Computed values

Pd2Si in P-62m, Ca diffusion via vacancies, substitutional on the Pd site, paired with V_Pd | r²SCAN | QTAIM charge of Ca in the ground-state configuration: 1.40 e | magnetic moment of the calcium atom in the minimum-energy configuration: 0 μB | relaxation volume Ω_rel of the lowest-energy state: 10.0 Å^3 | minimum Ca-Pd distance in the ground state: 2.85 angstrom | minimum Ca-Si distance in the ground state: 2.97 angstrom
TaB2 in P6/mmm, point defect Ca_Ta | r²SCAN | net Bader charge of calcium: 1.13 e | Ca magnetic moment: 0 μB | trace of the relaxation volume tensor: 4.2 Å^3 | closest Ca-B contact: 2.46 angstrom | closest Ca-Ta contact: 3.10 angstrom